{"compound": "BCl3(ads) on Ru(0001)", "method": "optB88-vdW//rev-vdW-DF2", "remark": "the same calculation in rev-vdW-DF2 missed its lab check on binding energies", "harmonic ΔG_ads at 200 °C, 10 Pa [eV]": -0.34, "harmonic ΔG_ads at 300 °C, 10 Pa [eV]": -0.09, "harmonic ΔG_ads at 400 °C, 10 Pa [eV]": 0.15}
{"compound": "Al(N(CH3)2)(CH3)2 surface species on γ-TiAl(110) cut so that Al forms the outermost layer", "method": "rev-vdW-DF2", "remark": "this method missed its lab check on binding energies; some starts fell apart, so it may be short-lived", "harmonic ΔG_ads at 200 °C, 10 Pa [eV]": -0.21, "harmonic ΔG_ads at 300 °C, 10 Pa [eV]": 0.10, "harmonic ΔG_ads at 400 °C, 10 Pa [eV]": 0.41}
{"compound": "AlH2(EtCp) adsorbed on Al/Co-terminated CoAl(110)", "method": "RPBE//rev-vdW-DF2", "remark": "the same calculation in rev-vdW-DF2 missed its lab check on binding energies; some starts fell apart, so it may be short-lived", "harmonic ΔG_ads at 200 °C, 10 Pa [eV]": -0.42, "harmonic ΔG_ads at 300 °C, 10 Pa [eV]": -0.10, "harmonic ΔG_ads at 400 °C, 10 Pa [eV]": 0.23}
{"compound": "surface-bound AlH2I on aluminum-terminated Al3Ta(110)", "method": "r²SCAN+rVV10//rev-vdW-DF2", "remark": "the same calculation in rev-vdW-DF2 missed its lab check on binding energies", "harmonic ΔG_ads at 200 °C, 10 Pa [eV]": -1.17, "harmonic ΔG_ads at 300 °C, 10 Pa [eV]": -0.89, "harmonic ΔG_ads at 400 °C, 10 Pa [eV]": -0.62}
{"compound": "SiCl3CH3* on Si-terminated C54-TiSi2(111)", "method": "rev-vdW-DF2", "remark": "this method missed its lab check on binding energies", "harmonic ΔG_ads at 200 °C, 10 Pa [eV]": 0.82, "harmonic ΔG_ads at 300 °C, 10 Pa [eV]": 1.06, "harmonic ΔG_ads at 400 °C, 10 Pa [eV]": 1.29}
{"compound": "Al(N(CH3)2)2(MeCp) adsorbed on Al/Sc-terminated Al3Sc(111)", "method": "optB88-vdW//rev-vdW-DF2", "remark": "the same calculation in rev-vdW-DF2 missed its lab check on binding energies", "harmonic ΔG_ads at 200 °C, 10 Pa [eV]": -0.62, "harmonic ΔG_ads at 300 °C, 10 Pa [eV]": -0.28, "harmonic ΔG_ads at 400 °C, 10 Pa [eV]": 0.06}
{"compound": "IrF6* on Al/Ir-terminated IrAl(110)", "method": "rev-vdW-DF2", "remark": "this method missed its lab check on binding energies; the surface itself rearranges; some starts fell apart, so it may be short-lived", "harmonic ΔG_ads at 200 °C, 10 Pa [eV]": -2.90, "harmonic ΔG_ads at 300 °C, 10 Pa [eV]": -2.64, "harmonic ΔG_ads at 400 °C, 10 Pa [eV]": -2.38}
{"compound": "surface-bound SiCl3I on silicon-terminated CoSi2(111)", "method": "rev-vdW-DF2", "remark": "this method missed its lab check on binding energies", "harmonic ΔG_ads at 200 °C, 10 Pa [eV]": 0.80, "harmonic ΔG_ads at 300 °C, 10 Pa [eV]": 1.05, "harmonic ΔG_ads at 400 °C, 10 Pa [eV]": 1.30}